{"formula": "otherwise clean AlSb(110) surface", "case": "reaction H* + H* → H2(g) (recombinative desorption) at two top atoms that face each other across a trough (Al-H and Sb-H), 1.61 nm² cell", "xc": "rev-vdW-DF2//r2SCAN+rVV10", "remark": "r2SCAN+rVV10 missed its lab check on barriers", "activation barrier [eV]": 0.54, "reverse barrier (from the adsorbed products) [eV]": 0.95}
{"formula": "bare Cu2O(111)", "case": "reaction Cu* + HCl(g) + PMe3(g) → Cu vacancy holding 1 H + CuCl(PMe3)(g) at a top Cu atom (originally bonded to 1 O), 1.24 nm² cell", "xc": "rev-vdW-DF2//r2SCAN+rVV10", "remark": "not checked against measurements; its electronic state is in doubt", "overall reaction energy per atom removed [eV]": -1.02}
{"formula": "Si-Si bond cleavage in SiF3-Si(OH)3 (a cluster model of silicon) by HF2⁻ in aqueous solution", "case": "3 further explicit waters, etchant at 1 mol/L, associative path", "xc": "LC-ωPBE-D3(BJ)/SMD//B3LYP-D4", "remark": "this method missed its lab check", "Gibbs energy of the reactant complex relative to the separated reactants (25 °C) [kJ/mol]": 4.8, "Gibbs energy of the first intermediate relative to the separated reactants (adduct, 25 °C) [kJ/mol]": -17.5, "Gibbs energy of the second transition state relative to the separated reactants (Si-F forms and H transfer, 25 °C) [kJ/mol]": 3.5, "Gibbs energy of the second intermediate relative to the separated reactants (adduct, 25 °C) [kJ/mol]": -5.9, "Gibbs energy of the third transition state relative to the separated reactants (Si-Si breaks, 25 °C) [kJ/mol]": 63.6, "Gibbs energy of the third intermediate relative to the separated reactants (with the bond broken and a new group on the center, 25 °C) [kJ/mol]": 55.6}
{"formula": "amorphous mixed oxide of indium, gallium and zinc in the atomic proportions 1:1:2", "case": "O atom (bonded to 2 In and 2 Zn at 1.90 to 2.24 Å), defect-free, quenched sample 8", "xc": "HSE06 on r2SCAN geometries", "remark": "such values missed their lab check; a learned potential made the glass", "quadrupole coupling C_Q of ¹⁷O [MHz]": 2.62}
{"formula": "Hf-N scission by HF at an oxidized Hf nitride surface (aqueous, cluster model HfF3-NH2)", "case": "3 further explicit waters, etchant at 1 mol/L, a path on which the metal first binds the new group", "xc": "DLPNO-CCSD(T)/CBS//B3LYP-D4 plus ωB97M-V/SMD solvation", "remark": "this method missed its lab check; includes the metal's uptake of water; the metal may hold too few waters", "Gibbs energy of the reactant complex relative to the separated reactants (25 °C) [kJ/mol]": -155.0, "Gibbs energy of the first transition state relative to the separated reactants (Hf-F forms and H transfer, 25 °C) [kJ/mol]": -113.3, "Gibbs energy of the intermediate relative to the separated reactants (with the bond whole and a new group other than water on the metal, 25 °C) [kJ/mol]": -197.4, "Gibbs energy of the second transition state relative to the separated reactants (Hf-N breaks, 25 °C) [kJ/mol]": -150.5, "Gibbs energy of the product complex relative to the separated reactants (25 °C) [kJ/mol]": -205.1}
{"formula": "F-terminated Ge(110) with one F per top-layer Ge atom", "case": "etch step (*Ge)GeF3 + Br(g) → *Ge• + GeBrF3(g) (Br• breaking the last Ge-Ge back bond; once the site has reacted with 2 F2), 1.36 nm² cell", "xc": "HSE06-D3(BJ)//r2SCAN+rVV10", "remark": "not checked against measurements; without the halogen atom's spin-orbit coupling", "adsorption energy before reaction (negative if bound) [eV]": -0.16}
{"formula": "reaction AlH(Me-amd)* → Al(Me-amd)* + H* on Al-terminated Ni2Al3(10-11)", "case": "Me-amd: N,N'-dimethylacetamidinate", "xc": "r2SCAN+rVV10//rev-vdW-DF2", "remark": "the same calculation in rev-vdW-DF2 missed its lab check", "activation barrier from the adsorbed reactant [eV]": 1.07}
{"formula": "adsorbate-free Nb(110) surface", "case": "ordered monolayer of the phosphonic acid C6H7O3P (R-PO(OH)2 → RPO3H* + ½ H2, R = phenyl), 3.72 molecules per nm², 2 per cell", "xc": "rev-vdW-DF2", "remark": "not checked against measurements; a ring has leant over, and binds through its carbons; a proton has passed between the heads, so the equation gives their average form", "reaction energy per molecule (from the uncoated surface and the gas, negative if favourable) [eV]": -3.72, "reaction energy per area (from the uncoated surface and the gas, negative if favourable) [eV/nm²]": -13.9}